DFT results

Crystal	Space group	System	Functional	Magnetization M [Bohr magnetons per atom]
InVO2	R-3m	+3% shear strain between [0001] and [1-100]	HSE06	0.50
NaCrTiS4	Cm	at 10 GPa	LDA	0.43